| compound | case | theory | remark | result |
|---|---|---|---|---|
| decomposition of surface-bound SiH₃OC(CH₃)(CHC(CH₃)(O)) to adsorbed acetylacetonate and adsorbed SiH₃ on ruthenium (101̄1) | acac: acetylacetonate | RPBE//rev-vdW-DF2 | the path may rise further; it probably has a faster way to split; only an estimate, as no saddle converged | energy of the transition state relative to the gas-phase reactant -0.02 eV |
| the reaction MoH2Cp2* → MoHCp2* + H* on Mo(110) precovered with 11.4 H per nm² | 1.75 nm² cell | optB88-vdW//rev-vdW-DF2 | the same calculation in rev-vdW-DF2 missed its lab check on clean surfaces' barriers | energy of the transition state relative to the gas-phase reactant -3.22 eV; energy of the transition state less that on the clean surface, both relative to the gas 1.06 eV |
| reaction Ir(cod)(Cp)* → Ir(cod)* + (Cp)* on Ir(211) precovered with 7.7 NH per nm² | 1.82 nm² cell, cod: 1,5-cyclooctadiene | RPBE//rev-vdW-DF2 | a lower path may have been missed; DFT didn't follow the whole path | energy of the transition state relative to the gas-phase reactant 3.42 eV |
| the reaction AlH3(N(CH3)3)* → AlH2(N(CH3)3)* + H* on Rh(111) precovered with 1.3 hfac per nm² | 1.57 nm² cell, hfac: hexafluoroacetylacetonate | RPBE//rev-vdW-DF2 | - | energy of the transition state relative to the gas-phase reactant -3.20 eV |